Simulation summary

[BLYP] AgCu3Ga3 in I4mm, No. 107: DOS within ~0.2 eV of EF = 0.259 states/eV per atom
[PBEsol] CaIn2O4 in Fd-3m (remark: doubtful): harmonic average of the effective mass of holes over crystal directions = 1.788 m_e
[PBEsol] ordered Cs2.5K0.5P in P-6m2, No. 187: computed bandgap energy = 0.00 eV
[BEEF-vdW] Fe5Co2Pt2Ni in P4mm, No. 99, biaxial ε∥ = +2.4%, (100) plane: net spin moment = 1.86 μB per atom